DFT results

compound  space group  functional  VRH shear modulus G [GPa]  modulus of elasticity (Hill average) [GPa]  C11 [GPa]  C12 [GPa]  C44 [GPa]  Hill-averaged Poisson ratio
Ge5SiN8  No. 216  PET-OMat-S (machine-learned potential)  171.7  408.8  377.7  141.4  220.5  0.191